Sc4Co3Au in P4/mmm
functional: r²SCAN
sizes of spin moments (with spin-orbit coupling, Sc): 0.25 μB
net spin moment (with spin-orbit coupling): 2.09 μB per formula unit

La3CO2 in Fddd
functional: r²SCAN
wavelength (dip in reflectance): 420 nm
reflectance (dip in reflectance): 14 %